Calculated properties

Ba6PN2 [#12] by TM → density of states within about 0.2 eV of the Fermi level 0.620 states/eV per atom
FeAu4, (101) slab, ~8 Å thick ({551} of the parent cubic lattice), outermost Au replaced by Cu by PBEsol → density of states within about 0.2 eV of the Fermi level 0.654 states/eV per atom, spin polarisation near the Fermi level -44.82 %, largest spin moment on one atom 2.990 μB
rock-salt InSe [Fm-3m] by HSE12s → density of states within about 0.2 eV of the Fermi level 0.458 states/eV per atom, mean Fermi velocity 8.940 10⁵ m/s
Hf3NbCN2(100) slab [#107], 11.2 Å thin film by BEEF-vdW → density of states within about 0.2 eV of the Fermi level 0.462 states/eV per atom